* Lu₂RhIr in #38: r²SCAN theoretical Eg 0.0 eV
* AlAsCl₆ in #147: an optimally tuned hybrid with spin-orbit coupling theoretical Eg 6.5 eV
* TiRhH in P4/mmm: r²SCAN magnetic moment per atom 0.0 μ_B/atom
* Li4SiS4 in Pnma: r²SCAN magnetic moment per atom 0.0 μ_B/atom
* Mo2TcAl2Si4 in C222: PBEsol volumetric mass density 6.23 g/cm³, electronic density of states at the Fermi level N(EF) 0.30 per eV per atom
* LiMg₂In in #225, wavelength: 250, thickness: 10: PBE lowest of the three principal plasma energies 4.92 eV, R at 250 nm 85 %, localized surface plasmon resonance quality factor −ε1/ε2 at 250 nm 4.63, lightness in CIE L*a*b* colour space 93, a* 0.00, CIE b* -1
* Na₂BeTiO₄ in #7: r²SCAN ΔEf -2.7 eV per atom
* perovskite CaHfS₃: r²SCAN+rVV10 volumetric mass density 4.91 g/cm³, E_compound − E_competing phases 29 meV/atom, cohesive energy Ec 5.68 eV per atom
* ordered Tl₄BSe₃Br₀.₅Cl₀.₅ in #160: r²SCAN magnetic moment per atom 0.0 μ_B/atom
* Li₂NiOsH₆ in #225: r²SCAN highest Γ-point phonon frequency without LO–TO splitting 2189 cm-1, min. optical phonon freq. -348 cm-1
* MgGe₃Te₄ in #160: r²SCAN+rVV10 magnetic moment per atom 0.0 μ_B/atom
* Rb₂Pd₃S₄ in #70: perturbation theory (r²SCAN) high-frequency dielectric constant ε∞ used in the AMSET calculation 6.0
* BiAcI in #63: the learned potential PET-MAD, at its own relaxed structure and not DFT's mean atomic volume of the MLFF-optimized structure 40.26 A^3/atom, formation energy from a machine learning potential at its own optimized geometries -1.294 eV per atom, energy relative to competing phases from a machine-learning potential at its own optimized geometries 23 meV/atom
* BaPdTe2 in Cmcm: optB86b-vdW theoretical Eg 0.0 eV
* CuZrTe₂ in #6: r²SCAN+rVV10 ΔEf -0.6 eV per atom
* LaPd₅ in #191: phonons alone in PBEsol, at 300 K electron mean free path λ (300 K) 4.1 nm
* TiCrSi₄ in #22: r²SCAN cell volume per atom 13 A^3/atom
* NaAuCd₄As₂ in #166: phonons alone in PBEsol, at 300 K electron mean free path λ (300 K) 21.9 nm
* In3VSe4 in I-43m: PBE lightest principal electron mass 1.84 mₑ, m*e along the heaviest axis 1.84 mₑ, electron DOS mass 5.51 mₑ, energy separation to the next conduction band at the CBM 0.24 eV, smallest splitting between the lowest and next conduction bands near the conduction band minimum 0.09 eV, mh* along the lightest direction 1.62 mₑ
* ThNi2Si2 in I4/mmm: phonons alone in PBEsol, at 300 K electron mean free path λ (300 K) 7.6 nm
* CsPbH in R-3m: r²SCAN cell volume per atom 36 A^3/atom
* Be₄TeO₇ in #216: HSE06 theoretical Eg 3.7 eV
* (NO₂)PF₆ in #12: optB86b-vdW volumetric mass density 2.59 g/cm³, E_compound − E_competing phases -69 meV/atom
* ordered Mg₀.₅Cd₀.₅Se₂C₂N₂ in #2: r²SCAN (remark: without LO-TO splitting) maximum zone-center phonon frequency (no LO-TO splitting) 2162 cm-1